- PtTiSi in F-43m, cubic, -0.5% biaxial strain parallel to (001): AM05 volume 16.5 Å³ per atom
- Hf3N in P6322: DFT-HSE06 computed band gap 0.00 eV